Calculated properties

formula  symmetry  method  result
Nb<sub>9</sub>Pt<sub>4</sub>Ga  I4/mcm  r2SCAN meta-GGA  plasma energy 2.00 eV; v<sub>F</sub>,rms 1.78 ×10⁵ m/s; ρ<sub>0λ</sub> product 24.9 ×10⁻¹⁶ Ω m²; ħω_p,min 1.76 eV; largest principal plasma frequency 2.41 eV; ρ<sub>0λ</sub> along the best axis 18.4 ×10⁻¹⁶ Ω m²
La4As2PS  P2/m  r2SCAN+rVV10  Re(ε) at 633 nm 9.2; dielectric loss factor ε″ at 633 nm wavelength 5.9
Sr<sub>2</sub>MnPt<sub>4</sub>Sb<sub>3</sub>  P-4m2  r2SCAN meta-GGA  volume per atom 22.5 Å³/atom
CuScSnTe<sub>3</sub>  P2<sub>1</sub>/m  r2SCAN+rVV10  volume per atom 27.2 Å³/atom